DFT results

* Sr2Pt5Cu5(001) [#47]: PET-MAD, on structures that it relaxed and DFT didn't (remark: on (001), with the saddle 0.04 eV below the gas) MLIP activation barrier E_a for CO2 dissociation from the gas phase at MLIP-optimized geometries 0.00 eV
* Hf12Sn3TaO32 [#5]: r2SCAN B_0 182 GPa